NiCoGeSi (space group P2_1) (-1.5% biaxial (100) strain at constant perpendicular cell length) was studied in PW91, where its density of states at the Fermi level equals 0.466 states/eV per atom. Within SCAN, FePdAgIn (space group F-43m) (at 4 GPa) is found to have a density of states at the Fermi level of 0.465 states/eV per atom, a mean Fermi velocity of 5.679 10⁵ m/s, a spin polarisation near the Fermi level of -38.15 % and a largest spin moment on one atom of 3.184 μB. Within DFT-PBEsol, ThCr2Si2-type Co2BaAs2 (space group I4/mmm) is found to have a density of states at the Fermi level of 0.902 states/eV per atom, a spin polarisation near the Fermi level of 29.52 % and a largest spin moment on one atom of 0.300 μB. MoTiSe4 (space group P2/m) was studied in DFT (LDA) (remark: doubtful), where its density of states at the Fermi level equals 0.615 states/eV per atom. Within DFT (LDA), Al4Mg3 (space group C2/m) (biaxial ε_∥ = -1%, (001) plane) is found to have a density of states at the Fermi level of 0.393 states/eV per atom, an energy relative to the unstrained cell of 1.296 meV/atom and a mean in-plane stress, positive in tension of -1.297 GPa. Within PBE+D3(BJ), ordered AgSbS1.5Te1.5 (space group Cm) (in the Ag2P2S3Te3 lattice) is found to have a density of states at the Fermi level of 0.433 states/eV per atom. Within DFT-PBE, YGe2 (space group P6/mmm) is found to have a density of states at the Fermi level of 0.460 states/eV per atom and a mean Fermi velocity of 7.195 10⁵ m/s. Within LAK, Pd3Zn3Al2 (space group Pmm2) (at 12 GPa) is found to have a density of states at the Fermi level of 0.258 states/eV per atom. NiCoWMn (space group Fmmm) (biaxial ε_∥ = +0.75%, (001) plane) was studied in DFT (r2SCAN), where its density of states at the Fermi level equals 1.057 states/eV per atom, its energy relative to the unstrained cell equals 2.398 meV/atom and its mean in-plane stress, positive in tension equals 4.491 GPa. PdPtGeSi (space group Pmn2_1) was studied in DFT-PBE, where its density of states at the Fermi level equals 0.299 states/eV per atom. Al4Ni2TaTi (space group Pmm2) (under +1.5% shear between [001] and [010]) was studied in revTPSS, where its density of states at the Fermi level equals 0.647 states/eV per atom. Within DFT-PBE, A15 V3Ga (space group Pm-3n) (at 16 GPa) is found to have a density of states at the Fermi level of 2.010 states/eV per atom. InNi2Mg (space group Fm-3m) (in the MgAg2In lattice) was studied in DFT (LDA), where its density of states at the Fermi level equals 0.709 states/eV per atom and its mean Fermi velocity equals 5.338 10⁵ m/s. CdI2-type PtSe2 was studied in r2SCAN+rVV10, where its density of states at the Fermi level equals 0.213 states/eV per atom. PdAg (space group P-6m2) (on the lattice of AuAg) was studied in DFT-PBE, where its density of states at the Fermi level equals 0.571 states/eV per atom and its mean Fermi velocity equals 5.559 10⁵ m/s. FeNi2Co (space group P4/mmm) was studied in DFT-PBEsol, where its density of states at the Fermi level equals 0.854 states/eV per atom, its mean Fermi velocity equals 3.050 10⁵ m/s, its spin polarisation near the Fermi level equals -63.56 % and its largest spin moment on one atom equals 2.779 μB. W2MoTaCN3 (space group P3m1) was studied in DFT-PBEsol, where its density of states at the Fermi level equals 0.311 states/eV per atom. Within vdW-DF-C09, Al2CuTa (space group I-4m2) is found to have a density of states at the Fermi level of 0.711 states/eV per atom and a mean Fermi velocity of 3.642 10⁵ m/s. rock-salt TiN (space group Fm-3m) (uniaxial strain ε = -2% along [001]) was studied in r2SCAN+D3(BJ)-ATM, where its density of states at the Fermi level equals 0.390 states/eV per atom, its mean Fermi velocity equals 7.477 10⁵ m/s, its energy relative to the unstrained cell equals 7.812 meV/atom and its uniaxial stress, positive in tension equals -13.55 GPa. Within rSCAN, MoNbO4 (space group Cmmm) is found to have a density of states at the Fermi level of 0.566 states/eV per atom. Within DFT-PBEsol, ZnAlC (space group F-43m) is found to have a density of states at the Fermi level of 0.543 states/eV per atom and a mean Fermi velocity of 7.011 10⁵ m/s. Within optB88-vdW, PtSeTe (space group P3m1) is found to have a density of states at the Fermi level of 0.338 states/eV per atom. VTiSi2 (space group Cmmm) was studied in rVV10, where its density of states at the Fermi level equals 0.654 states/eV per atom. Within DFT-PBE, PbGe7 (space group P3m1) (external pressure of 4 GPa) is found to have a density of states at the Fermi level of 0.145 states/eV per atom.